Relaxed structures from a DFT study of Si on Zr's site next to Ta on Zr's site in ZrO2 (P21/c)

They can include metastable forms, forms that only their symmetry keeps from distorting, and reference structures, such as a clean host or a free molecule. Many lattices were held, and may come from another functional. Learned potentials proposed many of the starting structures, and made any amorphous part.

A supercell with the defect (48 O, 1 Si, 1 Ta and 22 Zr atoms, charge +1), relaxed in r2SCAN:
72
Lattice="-6.0151 5.2249 5.2704 -6.0151 -5.2249 5.2704 3.43 0 10.5114" pbc="T T T"
O -3.52 0.88 3.445
Zr -1.823 -0.225 3.756
Zr -4.658 -2.856 4.166
Zr -4.697 2.382 4.179
O -2.895 -1.748 4.447
O -1.093 1.306 5.034
O -0.604 -1.256 5.394
O -5.503 -1.107 5.399
O -5.786 3.903 5.398
O -3.845 -3.514 6.03
O -3.943 1.643 6.083
Zr -2.165 -2.384 6.365
Zr -2.234 2.846 6.381
Zr -5.15 -4.929 6.711
Zr 0.069 0.246 6.738
Ta -5.12 0.203 6.796
O -3.434 -0.852 7.079
O -6.847 -3.36 7.42
O -1.493 1.348 7.733
O -6.607 1.391 7.739
O -1.083 -1.338 8.013
O -6.243 3.998 8.015
O -5.986 -1.008 8.186
O -4.474 -4.255 8.607
O -9.432 0.889 8.641
O -4.266 1.003 8.61
O 0.84 0.936 8.679
Zr -2.623 -0.195 8.98
Zr 2.539 -0.244 8.965
Zr -7.746 -0.217 9.051
Zr -5.553 -2.705 9.368
Zr -5.525 2.423 9.405
O -3.831 3.555 9.748
O -8.997 -1.719 9.773
O -3.836 -1.644 9.775
O -7.071 1.292 10.4
O -1.922 1.282 10.373
O -6.67 -1.27 10.709
O -1.494 -1.285 10.658
O -4.772 -3.51 11.255
O -4.723 1.66 11.304
O 0.278 1.769 11.397
Zr -3.069 -2.415 11.633
Zr -3.041 2.833 11.63
Zr -5.931 0.205 12.097
Zr -0.88 0.169 12.081
O 0.879 -0.85 12.328
O -4.255 4.319 12.342
O -9.456 -0.867 12.353
O -4.329 -1.044 12.545
O -2.347 -3.914 12.967
O -7.514 1.338 13.027
O -2.442 1.306 13.065
O -1.929 -1.359 13.287
O -7.122 -1.345 13.319
O -1.899 3.856 13.26
O -5.207 0.816 14.03
Zr -8.701 -0.186 14.243
Zr -3.452 -0.27 14.369
Zr -6.405 -2.831 14.663
Zr -6.401 2.381 14.684
O -4.692 3.493 14.977
O -4.481 -1.888 15.348
O -2.667 -4.071 15.528
O -7.993 1.269 15.641
O -2.833 1.255 15.731
O -7.469 -1.27 15.906
O -5.629 1.69 16.583
Zr -3.928 2.862 16.892
Si -4.465 -2.464 16.963
Zr -6.818 0.21 17.299
O -5.029 -1.091 17.69

A supercell with the defect (48 O, 1 Si, 1 Ta and 22 Zr atoms, charge +1), relaxed in HSE06:
72
Lattice="-6.0151 5.2249 5.2704 -6.0151 -5.2249 5.2704 3.43 0 10.5114" pbc="T T T"
O -3.51 0.893 3.433
Zr -1.826 -0.231 3.759
Zr -4.644 -2.858 4.164
Zr -4.692 2.381 4.183
O -2.9 -1.736 4.468
O -1.079 1.305 5.024
O -0.615 -1.257 5.405
O -5.508 -1.094 5.407
O -5.797 3.901 5.405
O -3.834 -3.527 6.014
O -3.934 1.63 6.073
Zr -2.167 -2.383 6.367
Zr -2.237 2.849 6.382
Zr -5.144 -4.924 6.705
Zr 0.075 0.248 6.74
Ta -5.116 0.204 6.8
O -3.444 -0.862 7.098
O -6.839 -3.36 7.398
O -1.483 1.347 7.727
O -6.591 1.395 7.73
O -1.098 -1.341 8.023
O -6.254 4.003 8.021
O -5.997 -1.002 8.198
O -4.469 -4.24 8.591
O -9.421 0.899 8.624
O -4.261 1.01 8.604
O 0.846 0.948 8.664
Zr -2.628 -0.199 8.982
Zr 2.534 -0.247 8.965
Zr -7.749 -0.219 9.053
Zr -5.546 -2.703 9.375
Zr -5.519 2.419 9.407
O -9.004 -1.707 9.792
O -3.843 -1.633 9.793
O -3.84 3.568 9.764
O -7.062 1.294 10.392
O -1.914 1.279 10.367
O -6.681 -1.269 10.717
O -1.506 -1.287 10.67
O -4.764 -3.519 11.245
O -4.717 1.653 11.29
O 0.287 1.752 11.38
Zr -3.073 -2.411 11.637
Zr -3.046 2.834 11.63
Zr -5.924 0.209 12.099
Zr -0.876 0.166 12.087
O -9.461 -0.878 12.37
O 0.863 -0.876 12.354
O -4.263 4.308 12.357
O -4.327 -1.043 12.552
O -2.334 -3.911 12.956
O -7.502 1.336 13.022
O -2.427 1.306 13.059
O -1.938 -1.357 13.298
O -7.131 -1.346 13.329
O -1.914 3.856 13.269
O -5.195 0.832 14.011
Zr -8.706 -0.189 14.241
Zr -3.449 -0.267 14.37
Zr -6.407 -2.836 14.665
Zr -6.398 2.376 14.689
O -4.704 3.51 14.997
O -4.49 -1.874 15.356
O -2.64 -4.083 15.51
O -7.982 1.268 15.634
O -2.823 1.264 15.721
O -7.48 -1.275 15.917
O -5.619 1.67 16.564
Zr -3.929 2.862 16.889
Si -4.471 -2.466 16.962
Zr -6.819 0.211 17.299
O -5.044 -1.108 17.707

A supercell with the defect (48 O, 1 Si, 1 Ta and 22 Zr atoms, charge +1), relaxed in PBEsol:
72
Lattice="-6.0151 5.2249 5.2704 -6.0151 -5.2249 5.2704 3.43 0 10.5114" pbc="T T T"
O -3.513 0.888 3.44
Zr -1.824 -0.235 3.759
Zr -4.659 -2.864 4.165
Zr -4.699 2.378 4.179
O -2.904 -1.743 4.459
O -1.089 1.302 5.038
O -0.608 -1.256 5.395
O -5.515 -1.111 5.399
O -5.787 3.907 5.398
O -3.842 -3.518 6.026
O -3.938 1.642 6.082
Zr -2.164 -2.376 6.369
Zr -2.232 2.854 6.382
Zr -5.147 -4.923 6.715
Zr 0.065 0.255 6.738
Ta -5.124 0.209 6.797
O -3.438 -0.857 7.084
O -6.828 -3.371 7.427
O -1.496 1.349 7.735
O -6.607 1.392 7.741
O -1.087 -1.338 8.015
O -6.247 3.994 8.016
O -5.991 -1.012 8.191
O -4.467 -4.258 8.61
O -9.428 0.892 8.636
O -4.268 0.998 8.612
O 0.841 0.938 8.67
Zr -2.624 -0.203 8.982
Zr 2.538 -0.248 8.964
Zr -7.744 -0.224 9.051
Zr -5.554 -2.713 9.371
Zr -5.526 2.416 9.41
O -8.999 -1.718 9.777
O -3.836 -1.649 9.774
O -3.833 3.554 9.751
O -7.069 1.291 10.403
O -1.922 1.279 10.376
O -6.672 -1.268 10.711
O -1.498 -1.283 10.66
O -4.771 -3.505 11.255
O -4.721 1.666 11.301
O 0.287 1.755 11.384
Zr -3.067 -2.406 11.633
Zr -3.039 2.843 11.631
Zr -5.934 0.216 12.094
Zr -0.884 0.174 12.083
O 0.868 -0.863 12.343
O -4.258 4.321 12.343
O -9.457 -0.868 12.358
O -4.323 -1.028 12.534
O -2.344 -3.909 12.968
O -7.512 1.339 13.03
O -2.437 1.312 13.066
O -1.93 -1.358 13.289
O -7.122 -1.345 13.319
O -1.903 3.858 13.262
O -5.201 0.826 14.021
Zr -8.696 -0.194 14.246
Zr -3.448 -0.27 14.363
Zr -6.413 -2.84 14.662
Zr -6.402 2.375 14.686
O -4.697 3.501 14.985
O -4.493 -1.878 15.33
O -2.671 -4.07 15.53
O -7.988 1.267 15.644
O -2.83 1.259 15.73
O -7.473 -1.27 15.906
O -5.623 1.687 16.576
Zr -3.925 2.871 16.892
Si -4.45 -2.463 16.955
Zr -6.819 0.217 17.299
O -5.034 -1.089 17.693

A supercell with the defect (48 O, 1 Si, 1 Ta and 22 Zr atoms, charge +1), relaxed in RPBE:
72
Lattice="-6.0151 5.2249 5.2704 -6.0151 -5.2249 5.2704 3.43 0 10.5114" pbc="T T T"
O -3.528 0.869 3.458
Zr -1.817 -0.224 3.751
Zr -4.667 -2.86 4.166
Zr -4.699 2.38 4.175
O -2.889 -1.759 4.424
O -1.103 1.304 5.039
O -0.596 -1.254 5.387
O -5.515 -1.125 5.399
O -5.776 3.91 5.393
O -3.854 -3.505 6.04
O -3.948 1.656 6.093
Zr -2.164 -2.381 6.361
Zr -2.233 2.851 6.381
Zr -5.158 -4.924 6.714
Zr 0.065 0.249 6.738
Ta -5.126 0.202 6.794
O -3.425 -0.847 7.064
O -6.845 -3.373 7.442
O -1.504 1.349 7.734
O -6.625 1.391 7.747
O -1.07 -1.338 8.008
O -6.232 3.994 8.011
O -5.982 -1.02 8.182
O -4.478 -4.268 8.624
O -4.269 0.996 8.625
O -9.443 0.877 8.657
O 0.831 0.923 8.691
Zr -2.617 -0.199 8.979
Zr 2.54 -0.244 8.966
Zr -7.746 -0.221 9.051
Zr -5.557 -2.712 9.37
Zr -5.53 2.419 9.405
O -3.828 3.545 9.735
O -8.99 -1.731 9.754
O -3.827 -1.656 9.76
O -7.081 1.29 10.405
O -1.93 1.28 10.378
O -6.662 -1.268 10.709
O -1.481 -1.282 10.652
O -4.777 -3.5 11.27
O -4.729 1.67 11.319
O 0.277 1.776 11.404
Zr -3.064 -2.41 11.632
Zr -3.039 2.837 11.631
Zr -5.936 0.211 12.096
Zr -0.881 0.174 12.077
O -9.452 -0.858 12.338
O 0.895 -0.826 12.304
O -4.248 4.331 12.327
O -4.323 -1.031 12.528
O -2.358 -3.913 12.973
O -7.525 1.342 13.03
O -2.455 1.31 13.067
O -1.918 -1.36 13.282
O -7.114 -1.345 13.315
O -1.888 3.857 13.256
O -5.22 0.8 14.05
Zr -8.701 -0.189 14.245
Zr -3.453 -0.272 14.364
Zr -6.408 -2.832 14.662
Zr -6.403 2.379 14.682
O -4.68 3.476 14.957
O -4.484 -1.895 15.319
O -2.7 -4.054 15.543
O -8.002 1.268 15.646
O -2.844 1.253 15.732
O -7.462 -1.266 15.901
O -5.638 1.709 16.602
Zr -3.925 2.868 16.892
Si -4.444 -2.461 16.952
Zr -6.818 0.213 17.297
O -5.011 -1.068 17.666
